[perturbation theory (r2SCAN)] YBiSe3 (space group R3m): high-frequency dielectric constant used as input to AMSET = 9.6
[perturbation theory (r2SCAN)] Ag₂MgSiTe₄ (space group I4̄2m, tetragonal): high-frequency dielectric constant used as input to AMSET = 8.0
[perturbation theory (r2SCAN)] RuAsTe (space group P2₁/c, monoclinic): high-frequency dielectric constant used as input to AMSET = 17.9
[perturbation theory (r2SCAN)] MgCdZn2Te4 (space group I-42m): high-frequency dielectric constant used as input to AMSET = 6.9
[perturbation theory (r2SCAN)] Zn2GeS4 (space group I-42m): high-frequency dielectric constant used as input to AMSET = 5.4
[perturbation theory (r2SCAN)] RbCuHfSe₃ (space group Cmcm, orthorhombic), temperature: 600, bands: hse06, carriers: electrons, doping: 19: high-frequency dielectric constant used as input to AMSET = 7.6
[perturbation theory (r2SCAN)] BaCu₂GeS₄ (space group P3₁21, trigonal): high-frequency dielectric constant used as input to AMSET = 7.1
[perturbation theory (r2SCAN)] Sr₂Cu₂ThSe₅ (space group C2/m, monoclinic): high-frequency dielectric constant used as input to AMSET = 7.2
[perturbation theory (r2SCAN)] AgHgTeCl (space group Pbam): high-frequency dielectric constant used as input to AMSET = 6.8
[perturbation theory (r2SCAN)] RbCaAs (space group P63/mmc), temperature: 900, bands: hse06, carriers: holes, doping: 19: high-frequency dielectric constant used as input to AMSET = 7.1
[perturbation theory (r2SCAN)] Ge₄Se₃S (space group P1̄, triclinic): high-frequency dielectric constant used as input to AMSET = 12.3
[perturbation theory (r2SCAN)] NaGaTe₂ (space group I4/mcm, tetragonal): high-frequency dielectric constant used as input to AMSET = 8.4
[perturbation theory (r2SCAN)] Rb₃SeS₂ (space group P6̄2m, hexagonal): high-frequency dielectric constant used as input to AMSET = 3.1
[perturbation theory (r2SCAN)] MgIn₂O₄ (space group Imma, orthorhombic): high-frequency dielectric constant used as input to AMSET = 4.0
[perturbation theory (r2SCAN)] AgCuCdSiTe4 (space group I-4), temperature: 600, bands: hse06, carriers: electrons, doping: 19: high-frequency dielectric constant used as input to AMSET = 9.9
[perturbation theory (r2SCAN)] Mg₂In₂Se₅ (space group P3̄m1, trigonal): high-frequency dielectric constant used as input to AMSET = 6.3